First-principles data

Formula & Symmetry & Case & Theory & Result \\
\hline
Zr₂C (dizirconium carbide) & R3̄m & spin-orbit: if heavy & r²SCAN & electrical resistivity due to phonon scattering at 300 K in the direction of highest conductivity (r²SCAN plus any spin-orbit coupling correction) 20.87 uOhm cm; ρ_max/ρ_min over directions (r2SCAN, SOC-corrected where applicable) 2.13; phonon-limited electrical resistivity at 77 K from the Ziman formula 2.79 uOhm cm; r2SCAN phonon-limited temperature coefficient of resistivity α at 300 K with any correction for spin-orbit coupling 0.410 % per K; Drude relaxation time at 300 K (r2SCAN, with any spin-orbit correction) 12.4 fs; unscreened plasma frequency (r2SCAN, spin-orbit corrected where applicable) 3.95 eV \\
AlTi₄SiN₂ & Pmmn & spin-orbit: if heavy & r²SCAN & electrical resistivity due to phonon scattering at 300 K in the direction of highest conductivity (r²SCAN plus any spin-orbit coupling correction) 12.95 uOhm cm; ρ_max/ρ_min over directions (r2SCAN, SOC-corrected where applicable) 3.45; ρph(77 K) from Ziman's formula (r2SCAN, with any SOC correction) 1.13 uOhm cm; r2SCAN phonon-limited temperature coefficient of resistivity α at 300 K with any correction for spin-orbit coupling 0.450 % per K; τ_Drude(300 K) 17.6 fs; r2SCAN plasma frequency 4.01 eV \\
AlNbTiB₆ & P6̄m2 & spin-orbit: if heavy & r²SCAN & electrical resistivity due to phonon scattering at 300 K in the direction of highest conductivity (r²SCAN plus any spin-orbit coupling correction) 12.19 uOhm cm; ρ_max/ρ_min over directions (r2SCAN, SOC-corrected where applicable) 2.07; phonon-limited electrical resistivity at 77 K from the Ziman formula 0.77 uOhm cm; r2SCAN phonon-limited temperature coefficient of resistivity α at 300 K with any correction for spin-orbit coupling 0.492 % per K; Drude relaxation time at 300 K (r2SCAN, with any spin-orbit correction) 19.3 fs; unscreened plasma frequency (r2SCAN, spin-orbit corrected where applicable) 4.15 eV \\
GaZn₂Cu₂ & P3̄m1 & spin-orbit: if heavy & r²SCAN & electrical resistivity due to phonon scattering at 300 K in the direction of highest conductivity (r²SCAN plus any spin-orbit coupling correction) 5.54 uOhm cm; ρ_max/ρ_min over directions (r2SCAN, SOC-corrected where applicable) 1.73; ρph(77 K) from Ziman's formula (r2SCAN, with any SOC correction) 1.18 uOhm cm; r2SCAN phonon-limited temperature coefficient of resistivity α at 300 K with any correction for spin-orbit coupling 0.353 % per K; Drude relaxation time at 300 K (r2SCAN, with any spin-orbit correction) 14.0 fs; unscreened plasma frequency (r2SCAN, spin-orbit corrected where applicable) 7.37 eV \\
Sc2ZrN3 & Immm & spin-orbit: if heavy & r²SCAN & electrical resistivity due to phonon scattering at 300 K in the direction of highest conductivity (r²SCAN plus any spin-orbit coupling correction) 10.44 uOhm cm; ρ_max/ρ_min over directions (r2SCAN, SOC-corrected where applicable) 1.13; ρph(77 K) from Ziman's formula (r2SCAN, with any SOC correction) 0.42 uOhm cm; phonon-limited TCR at 300 K 0.514 % per K; Drude relaxation time at 300 K (r2SCAN, with any spin-orbit correction) 13.8 fs; unscreened plasma frequency (r2SCAN, spin-orbit corrected where applicable) 5.62 eV \\
InZr2Se4 & P2/m & - & r²SCAN & electrical resistivity due to phonon scattering at 300 K in the direction of highest conductivity (r²SCAN plus any spin-orbit coupling correction) 75.60 uOhm cm \\
MgAg3 & R-3m & spin-orbit: if heavy & r²SCAN & electrical resistivity due to phonon scattering at 300 K in the direction of highest conductivity (r²SCAN plus any spin-orbit coupling correction) 3.51 uOhm cm; ρ_max/ρ_min over directions (r2SCAN, SOC-corrected where applicable) 1.14; ρph(77 K) from Ziman's formula (r2SCAN, with any SOC correction) 0.72 uOhm cm; r2SCAN phonon-limited temperature coefficient of resistivity α at 300 K with any correction for spin-orbit coupling 0.352 % per K; τ_Drude(300 K) 20.5 fs; r2SCAN plasma frequency 7.92 eV \\
NaSr2C6S2 & R3m & spin-orbit: if heavy & r²SCAN & electrical resistivity due to phonon scattering at 300 K in the direction of highest conductivity (r²SCAN plus any spin-orbit coupling correction) 7.84 uOhm cm; ρ_max/ρ_min over directions (r2SCAN, SOC-corrected where applicable) 892.42; phonon-limited electrical resistivity at 77 K from the Ziman formula 1.01 uOhm cm; r2SCAN phonon-limited temperature coefficient of resistivity α at 300 K with any correction for spin-orbit coupling 0.667 % per K; Drude relaxation time at 300 K (r2SCAN, with any spin-orbit correction) 37.1 fs; unscreened plasma frequency (r2SCAN, spin-orbit corrected where applicable) 3.35 eV \\
Al₂MgSc & P4/mmm & spin-orbit: if heavy & r²SCAN & electrical resistivity due to phonon scattering at 300 K in the direction of highest conductivity (r²SCAN plus any spin-orbit coupling correction) 7.17 uOhm cm; ρ_max/ρ_min over directions (r2SCAN, SOC-corrected where applicable) 1.07; ρph(77 K) from Ziman's formula (r2SCAN, with any SOC correction) 0.70 uOhm cm; r2SCAN phonon-limited temperature coefficient of resistivity α at 300 K with any correction for spin-orbit coupling 0.395 % per K; Drude relaxation time at 300 K (r2SCAN, with any spin-orbit correction) 25.0 fs; unscreened plasma frequency (r2SCAN, spin-orbit corrected where applicable) 5.12 eV \\
VSc₂C₂N & P6₃/mmc & spin-orbit: if heavy & r²SCAN & electrical resistivity due to phonon scattering at 300 K in the direction of highest conductivity (r²SCAN plus any spin-orbit coupling correction) 21.36 uOhm cm; ρ_max/ρ_min over directions (r2SCAN, SOC-corrected where applicable) 1.01; ρph(77 K) from Ziman's formula (r2SCAN, with any SOC correction) 0.66 uOhm cm; phonon-limited TCR at 300 K 0.524 % per K; Drude relaxation time at 300 K (r2SCAN, with any spin-orbit correction) 16.1 fs; unscreened plasma frequency (r2SCAN, spin-orbit corrected where applicable) 3.77 eV \\
ordered NiGa₀.₅Al₀.₅ & Fm3̄m & spin-orbit: if heavy & r²SCAN & electrical resistivity due to phonon scattering at 300 K in the direction of highest conductivity (r²SCAN plus any spin-orbit coupling correction) 7.22 uOhm cm; ρ_max/ρ_min over directions (r2SCAN, SOC-corrected where applicable) 1.00; phonon-limited electrical resistivity at 77 K from the Ziman formula 1.17 uOhm cm; r2SCAN phonon-limited temperature coefficient of resistivity α at 300 K with any correction for spin-orbit coupling 0.361 % per K; Drude relaxation time at 300 K (r2SCAN, with any spin-orbit correction) 12.6 fs; unscreened plasma frequency (r2SCAN, spin-orbit corrected where applicable) 7.34 eV \\
Zr₃Sc₅LiN₉ & Fmm2 & - & r²SCAN & electrical resistivity due to phonon scattering at 300 K in the direction of highest conductivity (r²SCAN plus any spin-orbit coupling correction) 16.77 uOhm cm \\
AlZrMg₂B₈ & P6/mmm & - & r²SCAN & electrical resistivity due to phonon scattering at 300 K in the direction of highest conductivity (r²SCAN plus any spin-orbit coupling correction) 5.12 uOhm cm \\
YGeH & Cmcm & spin-orbit: if heavy & r²SCAN & electrical resistivity due to phonon scattering at 300 K in the direction of highest conductivity (r²SCAN plus any spin-orbit coupling correction) 18.80 uOhm cm; ρ_max/ρ_min over directions (r2SCAN, SOC-corrected where applicable) 2.07; ρph(77 K) from Ziman's formula (r2SCAN, with any SOC correction) 4.24 uOhm cm; r2SCAN phonon-limited temperature coefficient of resistivity α at 300 K with any correction for spin-orbit coupling 0.407 % per K; τ_Drude(300 K) 14.2 fs; r2SCAN plasma frequency 3.47 eV \\
Ag₃Li & Pm3̄m & spin-orbit: if heavy & r²SCAN & electrical resistivity due to phonon scattering at 300 K in the direction of highest conductivity (r²SCAN plus any spin-orbit coupling correction) 3.24 uOhm cm; ρ_max/ρ_min over directions (r2SCAN, SOC-corrected where applicable) 1.00; ρph(77 K) from Ziman's formula (r2SCAN, with any SOC correction) 0.57 uOhm cm; r2SCAN phonon-limited temperature coefficient of resistivity α at 300 K with any correction for spin-orbit coupling 0.361 % per K; τ_Drude(300 K) 21.1 fs; r2SCAN plasma frequency 8.46 eV \\
Y₂AsSe & R3̄m & spin-orbit: if heavy & r²SCAN & electrical resistivity due to phonon scattering at 300 K in the direction of highest conductivity (r²SCAN plus any spin-orbit coupling correction) 17.46 uOhm cm; ρ_max/ρ_min over directions (r2SCAN, SOC-corrected where applicable) 1.15; ρph(77 K) from Ziman's formula (r2SCAN, with any SOC correction) 2.82 uOhm cm; r2SCAN phonon-limited temperature coefficient of resistivity α at 300 K with any correction for spin-orbit coupling 0.360 % per K; Drude relaxation time at 300 K (r2SCAN, with any spin-orbit correction) 11.5 fs; unscreened plasma frequency (r2SCAN, spin-orbit corrected where applicable) 4.83 eV \\